{"compound": "magnesium oxide (MgO)", "system": "Pt at an interstitial site (Pt_{i})", "method": "DD-RSH-CAM", "distance from the Pt atom to its nearest neighbour, O (charge +2) [Å]": 1.93, "distance from the Pt atom to its nearest neighbour, O (charge +1) [Å]": 1.94, "distance from the Pt atom to its nearest neighbour, O (charge 0) [Å]": 1.95}
{"compound": "zinc oxide (ZnO)", "system": "Pt substitutional on Zn (PtZn)", "method": "r2SCAN", "remark": "this charge state isn't settled", "distance from the Pt atom to its nearest neighbour, O (charge +2) [Å]": 2.01, "displacement of the Pt atom from the lattice site (charge +2) [Å]": 0.28, "distance from the Pt atom to its nearest neighbour, O (charge +1) [Å]": 2.04, "displacement of the Pt atom from the lattice site (charge +1) [Å]": 0.44}